Computed values

* α-cristobalite SiO2 cut along the (101) plane and hydroxylated to 4.9 Q³ Si–OH groups per nm², etch step (*CH2)2(*O)SiF + H(g) → (*CH2)2SiF• + *OH (H• breaking the Si-O back bond, from the O side; CH2 in place of two of the site's O neighbours), simulation cell of 1.63 nm²: r2SCAN+rVV10 (remark: charges from the smooth valence density) Bader charge of the reacting O atom at the transition state -1.58 e, Bader charge of the reacting Si atom at the transition state 2.74 e, Bader charge of the reacting H atom at the transition state 0.35 e
* bare α-Al2O3(0001), reaction SiCl4 → SiCl3* + Cl* (dissociative adsorption), in-plane supercell area of 1.37 nm²: r2SCAN+rVV10 (remark: charges from the smooth valence density) Bader charge on the reacting O atom in the transition state -1.57 e, Bader charge on the reacting Al atom in the transition state 2.46 e, Bader charge on the reacting Si atom in the transition state 2.81 e, Bader charge on the reacting Cl atom in the transition state -0.74 e
* hydroxylated HfO2 (monoclinic) (-111), 2.3 terminal + 2.3 bridging OH/nm^2, reaction Ni(CO)4 → Ni(CO)3* + CO (neutral ligand's displacement), A = 1.31 nm² per surface cell: r2SCAN+rVV10 Bader charge of the reacting O atom at the transition state -1.33 e, Bader charge of the reacting Ni atom at the transition state 0.69 e, Bader charge of the reacting C atom at the transition state 0.91 e
* rutile SnO2(110), hydroxylated with 4.7 terminal OH/nm² and 4.7 bridging OH/nm², reaction O-H* + O-SnMe3* → (O)2SnMe2* + CH4 (later ligand exchange; following O-H* + SnMe4 → O-SnMe3* + CH4; the grafted Sn is bonded to one O of the surface), A = 1.29 nm² per surface cell: r2SCAN+rVV10 (remark: sensitive to the slab's thickness) Bader charge of the reacting O atom at the transition state -1.27 e, Bader charge of the reacting H atom at the transition state 0.50 e, Bader charge of the reacting Sn atom at the transition state 1.96 e, Bader charge of the reacting C atom at the transition state -0.46 e